compound  space group  system  functional  remark  result
monoclinic PdFe<sub>2</sub>Te<sub>4</sub>  C2/m, monoclinic  ↑↓↑↓ spin order  PBEsol  doubtful  energy referenced to the calculation started from parallel spins 28.46 meV per Fe atom
PtNi3Si2  P-6m2  -  PBEsol  -  mean atomic volume 11.8 Å³ per atom